When the reaction Br(g) → Br(surface) on Br-covered Ru(0001) at a coverage of 4.0 Br atoms/nm², starting from the clean surface (0.76 nm² cell) is calculated with rev-vdW-DF2//r2SCAN+rVV10 (remark: r2SCAN+rVV10 missed its lab check), the mean reaction energy between zero coverage and this coverage is -3.73 eV.
When the gas-phase reaction Zr(N(CH3)2)4 + SiH(NH2)3 → ZrH(N(CH3)2)3 + Si(NH2)3(N(CH3)2) (second reactant: a molecular model of a hydride on nitride; surface modeled: silicon nitride) is calculated with transition-state theory with Eckart tunneling on PBE0-D3(BJ)//ωB97X-D3(BJ) (remark: not checked against measurements; another of the model's groups binds in the highest saddle, which may lie too low; overstated, as the saddle lies below the reactants), the log₁₀ of the rate coefficient in cm³ molecule⁻¹ s⁻¹ at 100 °C in the high-pressure limit is -14.1, the log₁₀ of the rate coefficient in cm³ molecule⁻¹ s⁻¹ at 200 °C in the high-pressure limit is -14.1, the log₁₀ of the rate coefficient in cm³ molecule⁻¹ s⁻¹ at 300 °C in the high-pressure limit is -14.7 and the log₁₀ of the rate coefficient in cm³ molecule⁻¹ s⁻¹ at 400 °C in the high-pressure limit is -15.0.
We ran r²SCAN on Tl on Al's site at the I2 stacking fault on (0001) in AlN (P63mc) (charge 0) and found that its Q_Bader(Tl), site nearest the fault plane is 1.09 e, its nearest-neighbour distance of Tl at the site closest to the fault plane is 2.159 angstrom, its net atomic charge of Tl from Bader analysis, far from the fault is 1.14 e, its shortest interatomic distance to Tl at a site far from the fault is 2.159 angstrom and its V_rel (far from the fault) is 11.4 Å³.
We ran r2SCAN+rVV10 on a freestanding (110)-oriented monoclinic HfO2 (P21/c) thin film with a thickness of 12 cation layers (bare) (remark: not checked against measurements; the k-mesh can miss a band edge) and found that its ionization energy averaged over both surfaces is 6.08 eV, its electron affinity χ (two-surface average) is 1.77 eV and its computed E_g (counting any surface states) is 4.3 eV.